a mean-field microkinetic model on rev-vdW-DF2 (worse than guessing on published processes) predicts that thermal ALD of Mo2N by sequential Mo(CO)6 and then (CH3)3CNH2 exposures on Mo/N-terminated β-phase Mo2N(001) (doses: 10 Pa for 2 s then 100 Pa for 10 s, with 5 s purges) (remark: this model missed its lab check; the model lacks some of a nitride's states, so a lack of growth may be false; growth from the precursor alone may be false; the model has no sink for the precursor's carbon, so any that stays limits growth; unlimited, CVD-like growth from an endless supply of gas, off the film's composition, with solid C favoured; the precursor alone deposits more if its residues can form a compound; not yet steady) has a net Mo atom uptake per ALD cycle at 300 °C of 0.95 atoms/nm², a net N atom uptake per ALD cycle at 300 °C of 0.00 atoms/nm², a net Mo atom uptake per ALD cycle at 400 °C of 7.8 atoms/nm² and a net N atom uptake per ALD cycle at 400 °C of 0.00 atoms/nm².
a mean-field microkinetic model on rev-vdW-DF2 (worse than guessing on published processes) predicts that thermal ALD of MoSi2 on Mo/Si-terminated tetragonal MoSi2(110) from MoOCl4, then SiH3N(CH3)2 (doses: 10 Pa for 2 s then 100 Pa for 10 s, with 5 s purges) (remark: this model missed its lab check; some by-products' volatility is assumed; by-products leave only because the model's crowding weakens their binding; self-limited growth; the amount may depend on the film's assumed reach; not yet steady) has a net Mo atom uptake per ALD cycle at 400 °C of 0.58 atoms/nm² and a net Si atom uptake per ALD cycle at 400 °C of 1.2 atoms/nm².